Calculations on the (0001) surface of D024 ZrPt3 [P63/mmc] (11.5 Å film) with r²SCAN yield a density of states within about 0.2 eV of the Fermi energy of 0.476 states/eV per atom.

With EAM (force field), we obtain for Cu7Ni2 [P-31m, No. 162] a G_VRH of 55.74 GPa, a Young's modulus (Voigt–Reuss–Hill average) of 148.5 GPa, a single-crystal elastic constant C11 of 244.6 GPa, a single-crystal elastic constant C12 of 109.4 GPa, a single-crystal elastic constant C13 of 87.86 GPa and a single-crystal elastic constant C33 of 269.6 GPa.

Calculations on AlBa4H4In3Sn4 [P3m1, No. 156] with MACE-MPA-0 (machine-learned potential) yield a B_0 of 35 GPa.

Calculations on the (0 0 1) GePtYb surface [Pnma, No. 62] (11.2 Å thick film) with HSE06 yield a density of states within about 0.2 eV of the Fermi energy of 0.450 states/eV per atom.

With r2SCAN+D3(BJ)-ATM, we obtain for a neutral tungsten-site vacancy (V_W) (site 2 of 3) in ordered W0.75Mo0.25 [C2/m, No. 12] (supercell of 32 atoms) a density of states within about 0.4 eV of the Fermi energy of 0.480 states/eV per atom.

With MS-B86bl, we obtain for the (1 1 0) BeGeSb2 surface [I-42d, No. 122] (10.3 Å thick film) a conduction band minimum below the vacuum level of 4.52 eV.

With r²SCAN, we obtain for a thin (010)-oriented layer of AlGa2Mg3 (t_film ≈ 7 Å, surface ∥ parent {001}_tet) a work function of 3.53 eV.

Calculations on the (0 0 1) OZn2Zr3 surface [P4132, No. 213] (7.2 Å thick film) with PBEsol yield a density of states within about 0.2 eV of the Fermi energy of 0.808 states/eV per atom.

With PET-MAD-S 1.6+D3(BJ) (machine-learned potential), we obtain for Ag3Cd2CuGe2Se4Te4 [P1, No. 1] a G_VRH of 14.23 GPa, a Young's modulus (Voigt–Reuss–Hill average) of 38.78 GPa, a highest Γ-point phonon frequency of the simulation cell of 255.9 1/cm, an energy of mixing ΔE_mix (reference states: Ag2CdGeSe2Te2 and Cu2CdGeSe2Te2, both in space group C2) of 3.023 meV/atom, a Hill-averaged Poisson ratio of 0.362 and an aggregate compressional wave velocity V_P of 3.332 km/s.

With r²SCAN, we obtain for a neutral Ir-on-Zn antisite in Ir7Zn [Fm-3m] (32-atom cell) a mean outward NN displacement Δr around the defect of -0.012 Å and a largest host-atom relaxation distance of 0.012 Å.

With r²SCAN, we obtain for CsI2 [C2/m] a formation energy from the elements of -1.37 eV/atom.

With BEEF-vdW, we obtain for Zn substituting for Sb (site 1 of 3) in BiSb3S6 [P21/m] (1 in 12) (remark: doubtful: it includes the strain energy of another functional's geometry) a substitution energy E_sub of -0.09 eV.

Experimentally, undoped Ga0.5In0.5Sb (alloy, F-43m) has a band gap of 0.43 eV. Calculations on Al substituting for In (site 2 of 2) in InGaSb2 [Pmn21] (1 in 8) with HSE06 yield a computed max. energy gap near E_F of 0.502 eV and a computed energy gap between occupied and unoccupied states of 0.502 eV.

Calculations on a silicon-on-arsenic substitution (Si_As) in AsGa6P4Sb [Pm, No. 6] (1 of 4 replaced) with PBEsol yield a substitution energy E_sub of 0.95 eV.

Calculations on the (0 1 0) ClNaO2 surface [C2/c, No. 15] (12.9 Å thick film) with HISS yield a computed band gap of 5.26 eV.

Experiment gives undoped CuGaSe2 (chalcopyrite, I-42d) a band gap of 1.63 eV (298 K). Calculations on a cadmium-on-copper substitution (Cd_Cu) in chalcopyrite CuGaSe2 [I-42d, No. 122] (dopant: Cd, 25%) with HSE06 yield a computed max. energy gap near E_F of 0.946 eV and a computed energy gap between occupied and unoccupied states of 0.000 eV.

With r²SCAN, we obtain for Hf2ZrNbN4 [R-3m] a cell length a of 3.195 Å and a c-axis length of 31.25 Å.

Calculations on a gold-on-titanium substitution (Au_Ti) in AlCTi3 [C2/m, No. 12] (1 of 21 replaced) with r2SCAN+D3(BJ)+SOC yield a substitution energy E_sub of 2.21 eV.

With r2SCAN+SOC, we obtain for the (100) surface of NbRuAu [Cmcm] (9.2 Å film) a computed band gap of 0.00 eV.

With rMS-RPBEl, we obtain for the (10-10) Ca2InPd4Sn surface [P-3m1, No. 164] (11.8 Å thick film) a work function of 3.19 eV.

Calculations on substitutional calcium (Ca_Co) in hcp Co (1 of 36 replaced) with r²SCAN yield a density of states within about 0.4 eV of the Fermi energy of 0.857 states/eV per atom, a spin polarization near the Fermi level of -67.53 %, a total spin magnetic moment of the cell of 60.8 Bohr magnetons and a largest single-site spin moment (m_max) of 1.914 Bohr magnetons.

With r²SCAN, we obtain for Si substituting for N (site 1 of 3) in AlSc4N5 [R-3m] (6.67% Si) (remark: doubtful: the cells may differ in a second way, such as a distortion that only some of them made, so their differences needn't come from the stated change) a mean dopant-site bond length (CN = 6) of 2.526 Å.

With r²SCAN, we obtain for a neutral yttrium-site vacancy (V_Y) in tetragonal ClOY [P4/nmm, No. 129] (supercell of 24 atoms) a total spin magnetic moment of the cell of 3 Bohr magnetons and a largest single-site spin moment (m_max) of 0.536 Bohr magnetons.

Calculations on Hg4SeS3 [Cm] with MACE-MPA-0 (machine-learned potential) yield a G_VRH of 13.62 GPa, a Young's modulus (Voigt–Reuss–Hill average) of 37.09 GPa, an energy of mixing ΔE_mix (reference states: HgSe and HgS, both in space group P63mc) of 1.437 meV/atom, a Hill-averaged Poisson ratio of 0.362, an aggregate compressional wave velocity V_P of 2.951 km/s and a v_t (polycrystal) of 1.373 km/s.

Calculations on Mo substituting for Mn in MnFePtNi5 [Pmmm] (1 in 4) with r²SCAN yield a density of states within about 0.4 eV of the Fermi energy of 0.590 states/eV per atom, a spin polarization near the Fermi level of -32.91 %, a total spin magnetic moment of the cell of 39.01 Bohr magnetons and a largest single-site spin moment (m_max) of 3.844 Bohr magnetons.

With PBEsol, we obtain for ZrNi5Si [P4/mmm] a density of states within about 0.4 eV of the Fermi energy of 0.335 states/eV per atom.

Calculations on Al4Mo [I4/m, No. 87] with SevenNet-0 (machine-learned potential) (remark: doubtful: it relaxed to a cell whose proportions differ from the given one's by over 8%; without LO-TO splitting) yield an ω_max(Γ) of 233 1/cm.

Calculations on Sn substituting for Al (next to 9 Al and 3 Zn) in Ag3Zn2Al6 [R-3m] (1 in 24) with r2SCAN+D3(BJ)-ATM yield a density of states within about 0.4 eV of the Fermi energy of 0.312 states/eV per atom.

Calculations on a two-dimensional structure of PS9Te2Zr6 (pair in the middle configuration) with r2SCAN+SOC (remark: doubtful: it includes the strain energy of another functional's geometry) yield a pair interaction energy (negative = attractive) of -0.649 eV.

Calculations on AuV6 [R-3, No. 148] with HSE06 yield a density of states within about 0.2 eV of the Fermi energy of 0.618 states/eV per atom.

Calculations on a platinum-on-titanium substitution (Pt_Ti) in NiAs-type SeTi (1 of 18 replaced) with r2SCAN-L yield a density of states within about 0.4 eV of the Fermi energy of 0.780 states/eV per atom.

With vdW-DF2, we obtain for the (0 1 0) Ga3Mg2Ni surface [Cmcm, No. 63] (4.2 Å thick film) (remark: doubtful) a density of states within about 0.2 eV of the Fermi energy of 0.547 states/eV per atom.